Task: estimate the PBEsol+DMFT result for RhMn2Ge in No. 123.
Answer: maximum long-time d-shell magnetic moment in the paramagnetic phase 3.391 μB and maximum instantaneous local moment of a d shell 3.584 μB

Q: What does DFT (LDA) give for Cd2PbSeTe2 in No. 8 (-0.75% uniaxial strain along [010])?
A: The volume is 34.1 Å³ per atom.